Computed values

low-density amorphous InGaZnO4 (5.24 g/cm³), In atom (bonded to 5 O; 3.95 Å from the defect) at an O vacancy (charge 0; the missing O was bonded to 2 Ga and 1 Zn; nearest metals Zn at 1.5 Å, Ga at 1.5 Å, Ga at 2.6 Å, In at 3.3 Å and In at 3.8 Å) by LAK on r2SCAN geometries (remark: such values missed their lab check, which had only other elements; a learned potential made the glass; includes a lasting rearrangement of the glass) -> nuclear quadrupole interaction constant C_Q(¹¹⁵In) -270 MHz